Simulation summary

A substitutional Hg impurity (Hg_C) in diamond (carbon) (charge 0, spin 1, about C2v symmetry, nucleus: C with 4 C at 1.52 to 1.55 Å, 2.28 Å from the atom with the most spin, mean of 6 alike) was studied in hybrid DFT (HSE06), where its isotropic ¹³C hyperfine coupling constant equals 16.3 MHz, its axial component b of the carbon-13 hyperfine tensor (A∥ = a + 2b) equals 2.26 MHz, its local spin population from Voronoi analysis equals 0.034 electrons, its s-projected spin magnetization within the atom's PAW sphere equals 0.005 electrons and its p-orbital spin population in the atom's PAW sphere equals 0.021 electrons.
The Al-C pair (Al_Si–C_Si) in 3C-carborundum (space group F-43m, no. 216) (3C polytype, charge 0, spin 1/2, about Cs symmetry, nucleus: C with 1 C at 1.59 Å, 2 Si at 1.94 Å and 1 Al at 2.19 Å, with the most spin) was studied in DD-PBE0 on HSE06 geometries, where its isotropic ¹³C hyperfine coupling constant equals 40.2 MHz, its axial component b of the carbon-13 hyperfine tensor (A∥ = a + 2b) equals 40.4 MHz and its local spin population from Voronoi analysis equals 0.418 electrons.